First-principles data

SnZrHfSe6, two-dimensional structure, under an in-plane biaxial strain of +1.5% / MACE-MPA-0 (machine-learned potential) / ΔE vs. the undeformed cell: 4.149 meV atom⁻¹ / mean normal membrane stress (tension positive): 0.996 N/m